PET-OMat-S (machine-learned potential) run on CaMgSb [I4/mmm] finished: E_form = -0.7 eV per atom